Ca4Pd3Ag (Pmm2) by r²SCAN → volume-normalized absorption cross section of a small nanosphere in water (400–700 nm) 31 μm²/μm³, volume-normalized absorption cross section of a small nanosphere in water (700–1350 nm) 5.9 μm²/μm³